At the HSE06 level, Sn at the As position (site 1 of 7) in Al7 As7 In1 Sb1 in Cm (1 out of 21) shows a computed largest energy gap near the Fermi level of 1.493 eV and a computed energy separation between the highest filled and lowest empty states of 0.000 eV.

According to PBEsol, SnPS3 in P21/c has a computed largest energy gap near the Fermi level of 1.429 eV and a computed energy separation between the highest filled and lowest empty states of 1.429 eV.